Simulation summary

an N vacancy with added O near the interface of Al2O3 on Al0.25Ga0.75N(0001), 1.5 Å into the Al0.25Ga0.75N from interface 1, the Ga face, (0001), of Al0.25Ga0.75N against Al2O3 | r2SCAN meta-GGA (remark: one site in one model; the defect moves or rebonds away from this site; not checked against measurements) | passivation reaction energy (negative if exothermic) exchanging atoms with O2 molecules (Fermi level at mid-gap of Al0.25Ga0.75N): -4.76 eV | passivation reaction energy (negative if exothermic) from H2O, releasing H2 (Fermi level at mid-gap of Al0.25Ga0.75N): -2.28 eV
dissociation of adsorbed HCOOH into adsorbed CHOH and O on (CH₃)₃CN-precovered Mo(110) (1.7 (CH₃)₃CN per nm²), supercell area of 1.75 nm² | r2SCAN+rVV10//rev-vdW-DF2 (remark: the same calculation in rev-vdW-DF2 missed its lab check on clean surfaces' barriers) | activation barrier from the adsorbed reactant: 0.42 eV | reverse activation barrier from the separately adsorbed products: 1.74 eV
Bi₃SbTe₆ (R3̄m, no. 166), Agᵢ center, ordered phase of the alloy | DD-RSH-CAM (remark: a lower state may be missing; this method missed its lab check) | highest stable charge: 1 e | lowest stable charge: 0.00 e
Al(CH₃)₂Cl* → Al(CH₃)₂* + Cl* on Al/Ni-terminated NiAl(110) with 7.5 preadsorbed CH₃ per nm², supercell area of 0.94 nm² | RPBE//rev-vdW-DF2 (remark: the layer rearranges into a higher form than its reference, and a lower one may exist; an adsorbed state may be short-lived; the layer has a lower arrangement that the search missed; the barrier may be far too high, as the path may not begin at the reactant's lowest pose) | reverse activation barrier from the separately adsorbed products: 0.94 eV
Cu3Al (Pmmn), free-standing 0.45 nm thick (001) film, with the a axis shorter than b, 4 atomic layers, both faces Al/Cu-terminated and cut 0.77 Å above the next Cu layer, 300 K, current along [010] | r2SCAN meta-GGA (remark: not checked against measurements) | ballistic conductance per width (Fermi level shifted by -0.2 eV): 7.56 G₀/nm | ballistic conductance per width (Fermi level shifted by -0.1 eV): 7.92 G₀/nm | ballistic conductance per width (Fermi level shifted by +0.1 eV): 8.42 G₀/nm | ballistic conductance per width (Fermi level shifted by +0.2 eV): 7.99 G₀/nm
substitutional N_Si near the interface of SiO₂ with an Si(001) substrate, 2.9 Å into the Si from interface 2, at a site bonded to 4 Si, Fermi level at the VBM of Si, against N2 molecules and Si | HSE06 hybrid DFT (remark: one site in one model; not checked against measurements) | formation energy (charge +1): 1.48 eV | formation energy (charge 0): 1.62 eV | formation energy (charge -1): 2.49 eV
polar orthorhombic (Pca21) Hf₀.₅Zr₀.₅O₂, ε_xx = ε_yy = -3% referred to the polar phase's (101) plane, this phase's own lowest-energy orientation, one SQS realization, Hf₁₆Zr₁₆O₆₄ | r2SCAN+rVV10 | mean Bader charge of Hf: 2.72 e | mean Bader charge of Zr: 2.68 e | mean Bader charge of O: -1.35 e
polar orthorhombic (Pca21) Hf0.25Zr0.75O2 with Ti on 3.12% of the cation sites, stress-free, one quasi-random Zr24Hf7TiO64 cell | DFT-LDA (remark: not checked against measurements) | Hill bulk modulus: 223 GPa | Hill shear modulus: 111 GPa
Ni(C2H4)Cl adsorbed on Al-terminated Ni2Al3(10-11) | rev-vdW-DF2 (remark: a bond is so stretched that an adsorbate may be little more than its pieces) | net Bader charge on the adsorbate: -3.32 e | work function change on adsorption (one adsorbate per 1.21 nm²): 0.38 eV | highest harmonic wavenumber of the adsorbate: 2946 cm-1
wurtzite ZnO (P63mc), Sr on Zn's site, neutral, averaged over directions | r2SCAN + T-matrix and Boltzmann transport (remark: this method missed its lab check) | lattice thermal conductivity at 300 K (1e17 defects/cm³): 48.0 W/(m K) | lattice thermal conductivity at 300 K (1e18 defects/cm³): 47.4 W/(m K) | lattice thermal conductivity at 300 K (1e19 defects/cm³): 43.0 W/(m K) | lattice thermal conductivity at 300 K (1e20 defects/cm³): 29.7 W/(m K) | lattice thermal conductivity at 300 K (1e21 defects/cm³): 13.0 W/(m K)
In substituting for As near the interface between HfO₂ and In-terminated InAs(001), 5.0 Å into the InAs from interface 2, the lower cation-terminated (001) face of InAs against HfO2, at a site bonded to 4 In | HSE06 hybrid DFT (remark: one site in one model; one charge is only metastable; includes a wider rearrangement of the stack; its depth differs with its charge; this method missed its lab check) | transition level above valence band of InAs (+4/+1): -0.06 eV | transition level below conduction band of InAs (+4/+1): 0.30 eV | transition level above valence band of amorphous HfO2 (+4/+1): 2.04 eV | transition level below conduction band of amorphous HfO2 (+4/+1): 3.51 eV
protolytic cleavage of a ligand from IrCl₃ by HN(CH₃)₂ yielding Ir(N(CH₃)₂)Cl₂ and HCl in the gas phase | transition-state theory with Eckart tunneling on ωB97M-V//ωB97X-D3(BJ) (remark: this method missed its lab check on rates; needs a change of spin, so may be far slower; overstated, as the saddle lies below the reactants; the pair may be trapped as a complex; strong spin-orbit coupling is left out) | log10 of the rate constant in cm³ molecule⁻¹ s⁻¹ (100 °C, triplet path, high-pressure limit): -11.1 | log10 of the rate constant in cm³ molecule⁻¹ s⁻¹ (200 °C, triplet path, high-pressure limit): -11.8 | log10 of the rate constant in cm³ molecule⁻¹ s⁻¹ (300 °C, triplet path, high-pressure limit): -12.2 | log10 of the rate constant in cm³ molecule⁻¹ s⁻¹ (400 °C, triplet path, high-pressure limit): -12.5
the aqueous conversion of [Ce(SO3)(H2O)7]⁺ (capped square antiprismatic, doublet, ligand bound by 2 O) to [Ce(SO3)(H2O)8]⁺ (tricapped trigonal prismatic, doublet, ligand bound by 1 O), balanced by liquid water; ligand, in any protonation state: sulfite | r2SCAN-D4/SMD//B3LYP-D4 with no outer waters (remark: not checked against measurements; Ce's f orbital was held fixed, which can move it by several kJ/mol) | standard Gibbs energy change at 25 °C: 10.5 kJ/mol
slab of GaN(0001) passivated with NH₂ on ¾ of its uppermost Ga atoms and NH₃ on the remaining ¼, at an added HF coverage of 3.8 per nm², 1.05 nm² supercell | r2SCAN+rVV10 (remark: the polar slab has an unscreened field) | mean Bader charge (added F bonded to 1 Ga): -0.79 e | mean F-Ga bond length (added F bonded to 1 Ga): 1.821 Å
α-alumina (R3̄c, no. 167), Y_Al–Ge_Al pair, charge -1, atom: Ge with 6 O at 2.06 to 2.32 Å, part of the defect | r2SCAN ΔSCF (remark: such values missed their lab check) | core-level Ge 2p binding-energy shift (relative to Ge on Al's site at charge +1): -3.03 eV | initial-state part of the Ge 2p shift (relative to Ge on Al's site at charge +1): -2.91 eV | final-state (screening) part of the Ge 2p shift (relative to Ge on Al's site at charge +1): -0.12 eV
amorphous In-Ga-Zn oxide (In:Ga:Zn = 2:1:3), O atom (bonded to 2 In, 1 Ga and 1 Zn; 3.72 Å from the defect) at interstitial H (charge -1; as a hydroxyl; nearest metals In at 2.5 Å, In at 2.5 Å, Zn at 2.9 Å, In at 2.9 Å and Zn at 3.0 Å) | LAK on r2SCAN geometries (remark: such values missed their lab check; a learned potential made the glass; metals trap two of the electrons, and in HSE06 such forms are almost never as stable as charge +1; includes a lasting rearrangement of the glass) | quadrupole coupling C_Q of ¹⁷O: -2.09 MHz